{"formula": "Ni2AuIn", "sg": "I-4m2, #119", "xc": "DFT-r2SCAN", "C_abs/V of a small sphere in water (400–700 nm) [μm²/μm³]": 20, "C_abs/V of a small sphere in water (700–1350 nm) [μm²/μm³]": 5.6}
{"formula": "IrAu5Zn6", "sg": "C2/m, #12", "xc": "DFT-r2SCAN", "C_abs/V of a small sphere in water (400–700 nm) [μm²/μm³]": 19, "C_abs/V of a small sphere in water (700–1350 nm) [μm²/μm³]": 2.8}
{"formula": "Ti6Co2N", "sg": "P21/c, #14", "xc": "DFT-r2SCAN", "C_abs/V of a small sphere in water (400–700 nm) [μm²/μm³]": 11, "C_abs/V of a small sphere in water (700–1350 nm) [μm²/μm³]": 4.0}
{"formula": "Ca2Ni4InAs3", "sg": "P-4m2, #115", "xc": "DFT-r2SCAN", "C_abs/V of a small sphere in water (400–700 nm) [μm²/μm³]": 26, "C_abs/V of a small sphere in water (700–1350 nm) [μm²/μm³]": 7.8}
{"formula": "Ti5Si3C", "sg": "P63/mcm, #193", "xc": "DFT-r2SCAN", "C_abs/V of a small sphere in water (400–700 nm) [μm²/μm³]": 13, "C_abs/V of a small sphere in water (700–1350 nm) [μm²/μm³]": 5.0}
{"formula": "Sr6Au5Sb", "sg": "Immm, #71", "xc": "DFT-r2SCAN", "C_abs/V of a small sphere in water (400–700 nm) [μm²/μm³]": 30, "C_abs/V of a small sphere in water (700–1350 nm) [μm²/μm³]": 9.6}
{"formula": "Sb2S", "sg": "P-3m1, #164", "xc": "r2SCAN+rVV10", "C_abs/V of a small sphere in water (400–700 nm) [μm²/μm³]": 7.7, "C_abs/V of a small sphere in water (700–1350 nm) [μm²/μm³]": 2.9}
{"formula": "RuPdZnGa", "sg": "Pmmm", "xc": "DFT-r2SCAN", "C_abs/V of a small sphere in water (400–700 nm) [μm²/μm³]": 16, "C_abs/V of a small sphere in water (700–1350 nm) [μm²/μm³]": 5.9}
{"formula": "La2Ni4InGe3", "sg": "P-4m2, #115", "xc": "DFT-r2SCAN", "C_abs/V of a small sphere in water (400–700 nm) [μm²/μm³]": 21, "C_abs/V of a small sphere in water (700–1350 nm) [μm²/μm³]": 7.5}
{"formula": "MgZn3Ga", "sg": "P21/m, #11", "xc": "DFT-r2SCAN", "C_abs/V of a small sphere in water (400–700 nm) [μm²/μm³]": 6.3, "C_abs/V of a small sphere in water (700–1350 nm) [μm²/μm³]": 2.3}
{"formula": "IrPd2Ga2", "sg": "Cmmm, #65", "xc": "DFT-r2SCAN", "C_abs/V of a small sphere in water (400–700 nm) [μm²/μm³]": 18, "C_abs/V of a small sphere in water (700–1350 nm) [μm²/μm³]": 6.8}
{"formula": "Sr4Cu3In", "sg": "Pmm2, #25", "xc": "DFT-r2SCAN", "C_abs/V of a small sphere in water (400–700 nm) [μm²/μm³]": 41, "C_abs/V of a small sphere in water (700–1350 nm) [μm²/μm³]": 6.5}